Compound & Space group & Theory & Valence band effective density of states N$_v$ at 300 K [cm^-3] & E(VB) − E(VB−1) in the spin channel of the valence-band maximum [eV] \\
\hline
PaPuO$_4$ & No. 141 & r²SCAN & 1e+21 & 0.00 \\